Simulation summary

tetragonal (P42/nmc) phase of HfO2 doped with Lu on 6.25% of cation sites, with 1.56% of the O sites vacant for charge compensation, in-plane lattice fixed to the polar phase's (111) plane at +2% biaxial strain, most stable orientation of this phase, one Hf30Lu2O63 special quasirandom structure by r²SCAN (remark: not checked against measurements; the tetragonal cell is distorted, and is tetragonal only on average) -> direction-averaged optical permittivity 4.62
the aqueous cleavage of the Si-N bond of Si(NHSiH3)2(NH2)-NH2 (a cluster model of silicon nitride) by water (helped by NH3), 3 further explicit waters, etchant at 1 mol/L, associative path by ωB97M-V/SMD//B3LYP-D4 (remark: this method missed its lab check) -> electronic energy of the post-reaction complex with respect to the separated reactants -89.3 kJ mol⁻¹
aqueous Si-O bond scission in Si(NH2)3-OSiH3, a silicon oxynitride cluster, by HF in the presence of HCl, 3 more waters included explicitly, 1 mol dm⁻³ etchant with its components already associated, proceeds associatively by r2SCAN-D4/SMD//B3LYP-D4 (remark: this method missed its lab check) -> ΔG(separated reactants → reactant complex) at 25 °C -41.3 kJ mol⁻¹, G_rel of the 1st TS (forming Si–F bond, 25 °C, zero at separated reactants) -12.2 kJ mol⁻¹, relative Gibbs energy of intermediate 1 (adduct, 25 °C, separated reactants = 0) -102.7 kJ mol⁻¹, Gibbs free energy of TS2 (Si–O bond formation) relative to the separated reactants at 25 °C -72.0 kJ mol⁻¹, Gibbs energy ΔG of the 2nd intermediate (addition complex) relative to the infinitely separated reactants at 25 °C -88.6 kJ mol⁻¹, Gibbs free energy change for forming the third intermediate (adduct) from the isolated reactants at 25 °C -87.9 kJ mol⁻¹
gallium phosphide (GaP), P on the Ga site, total spin moment of 1 μB in the +1 charge state and 0 μB in the 0 charge state by DD-r2SCAN (remark: such values missed their lab check) -> vertical emission energy for radiative capture of an electron by the defect in charge state +1 0.74 eV, vertical excitation energy from the VBM to the defect level, initial charge state +1 1.62 eV
Si2Cl6 adsorbed on bare monoclinic HfO2(001), coverage 0.95 per nm², reacted: split into Si2Cl4 (on O) and 2 × Cl (on Hf), 2 Si-Cl bonds opened by HSE06-D3//r2SCAN+rVV10 (remark: not checked against measurements; the surface is metastable, as it has a lower form; other products may be lower) -> reactive adsorption energy from the gas (negative if exothermic) -5.45 eV
gallium arsenide (GaAs), Ag-for-Ga substitution, charge -1, spin 1/2, about C1 symmetry, nucleus: As with 4 Ga at 2.46 to 2.47 Å, 3.96 Å from the atom with the most spin by PBEsol on HSE06 geometries (remark: sensitive to the k-mesh; rough, as it's sensitive to the k-mesh) -> quadrupole coupling constant e²qQ/h of ⁷⁵As -7.47 MHz
gaseous Mn(OH)(acac), name: (acetylacetonato)(hydroxo)manganese by G0W0@ωB97X-D3(BJ)//ωB97X-D3(BJ) (remark: not checked against measurements) -> BE of occupied level 1 (levels counted from the highest, degeneracies grouped) 8.8 eV, BE of occupied level 2 (levels counted from the highest, degeneracies grouped) 8.9 eV, BE of occupied level 3 (levels counted from the highest, degeneracies grouped) 9.0 eV, BE of occupied level 4 (levels counted from the highest, degeneracies grouped) 9.7 eV, BE of occupied level 5 (levels counted from the highest, degeneracies grouped) 9.8 eV, BE of occupied level 6 (levels counted from the highest, degeneracies grouped) 10.3 eV
insertion reaction In(CH3)3 + SiHCl → In(SiHClCH3)(CH3)2 in the gas phase by ωB97M-V//ωB97X-D3(BJ) -> heat of reaction ΔH at 298 K -228.2 kJ mol⁻¹, reaction Gibbs free energy (T = 100 °C, p = 1 bar) -168.6 kJ mol⁻¹, reaction Gibbs free energy (T = 200 °C, p = 1 bar) -152.1 kJ mol⁻¹, reaction Gibbs free energy (T = 300 °C, p = 1 bar) -135.5 kJ mol⁻¹, reaction Gibbs free energy (T = 400 °C, p = 1 bar) -119.1 kJ mol⁻¹
SiCl4 adsorbed on the Si-terminated Mo3Si(110) surface pre-covered by 14.8 F nm⁻², simulation cell of 1.35 nm² in the surface plane by optB88-vdW//rev-vdW-DF2 (remark: the same calculation in rev-vdW-DF2 missed its lab check on clean surfaces; the surface itself rearranges; the layer has a lower arrangement that the search missed; may include a further rebuilding of the surface) -> chemisorption or physisorption energy (negative if bound) -0.52 eV, change in adsorption energy relative to the clean surface (positive = weaker binding) 0.02 eV
silicon (Si), Cl–C complex (Cl_{i}–C_{Si}), μ_tot(q = 0) = 1 μB, μ_tot(q = -1) = 0 μB, q = -1 in a metastable atomic configuration by HSE (remark: one charge would lose its carrier to a band; such barriers missed their lab check, and real ones can be far lower) -> classical electron capture barrier at charge 0 from the configuration coordinate diagram 0.08 eV, Marcus barrier height for electron trapping at the defect with charge 0 0.07 eV
zinc-blende SiGe (space group F-43m, No. 216), Tc-for-Si substitution, an ordered alloy, charge 0, spin 1/2, about D2d symmetry, nucleus: Si with 4 Ge at 2.40 Å, 7.84 Å from the atom with the most spin, mean of 4 alike by HSE (remark: the isotropic part lacks core polarization) -> ²⁹Si principal hyperfine coupling constant (smallest in magnitude) -0.72 MHz, ²⁹Si hyperfine parameter A_2 (principal values ordered by magnitude) -0.88 MHz, ²⁹Si HF tensor principal value A_ii (largest in magnitude) -1.16 MHz
beryllium-doped GaAlAs2 (P-4m2) with [Be_Al] = 1.4×10²¹ cm⁻³ (12.5% of that sublattice), chemically ordered alloy, periodic neutral impurities, r2SCAN lattice of the undoped host, spin-orbit coupling neglected by TASK on r2SCAN geometries (remark: the same calculation in HSE06 missed its lab check) -> calculated change in E_g on adding as many holes to the undoped host in jellium 0.029 eV, hole optical mass in the jellium-doped pure host at equal carrier density 0.507 m0, ħω_p (unscreened, undoped host with jellium background, equal hole density) 1.93 eV
O-substituted AlN (P63mc, N-site dopant fraction 1.39%, dopant density 6.7×10²⁰ cm⁻³), neutral dopants on a regular lattice, r2SCAN cell of the dopant-free crystal, SOC off by r²SCAN (remark: the same calculation in HSE06 missed its lab check; the sampled k-points may miss some valleys) -> optical gap widening in a charged cell of the undoped host with as many extra electrons and a uniform positive background 0.804 eV, optical effective mass m*_opt of the dopant-free host with as many extra electrons and a uniform neutralizing background 0.451 m0, unscreened plasma energy ħω_p of the undoped host at the same electron density in jellium 1.43 eV
a single Au adatom on Ru(0001) under 3% of biaxial tension by r2SCAN+rVV10 -> d(ad–Ru), shortest, most stable site 2.68 Å, z_ad − z_top(clean) at the lowest-energy site 2.13 Å, Bader charge at the most stable site -0.30 e, adatom local spin magnetic moment, magnitude, by Hirshfeld analysis at the energetically most favourable site 0.00 μB, E(hcp) − E(fcc) -0.039 eV
amorphous Ga-Zn oxide (Ga:Zn = 5:1), O atom (bonded to 3 Ga; 3.15 Å from the defect) at interstitial H (charge +1; as a hydroxyl; nearest metals Ga at 2.4 Å, Ga at 2.4 Å, Ga at 2.8 Å, Ga at 3.0 Å and Ga at 3.1 Å) by r²SCAN (remark: not checked against measurements; a learned potential made the glass; without the cell's charged background, about 0.2 eV higher per unit of positive charge; with the core hole its sign may differ) -> initial-state ΔBE(O 1s) vs. the O mean in the defect-free film -0.01 eV, initial-state oxygen 1s core-electron binding energy minus that of the same atom without the defect 0.03 eV
individual Ir atom on the (110) surface of Ag by GGA-PBEsol (remark: the same calculation in r2SCAN+rVV10 missed its lab check on barriers; the adatom is metastable, as it's lower once it enters or rearranges the surface; functionals disagree on its spin) -> E_d (hopping, second easiest direction) 2.345 eV, exchange-mechanism migration barrier of the adatom at the surface 0.258 eV